Computed values

monoclinic Sr5CaO6 (C2/m) by DFT-r2SCAN => calculated E_g (direct) 3.92 eV